Calculated properties

GaAs(100)-(2×2), ending in As-S pairs, recoil ejection of Ga from the surface, kick along the outward normal to the Ga atom, which has 3 Ga-As and 1 Ga-S bonds to the surface and lies 1.50 Å below the highest atom, 1.28 nm² cell at 0 K, one trajectory after a recoil of 9.38 eV
functional: r2SCAN molecular dynamics
magnetic moment within the Ga's atomic spheres (at 224.17 fs): 0.16 μB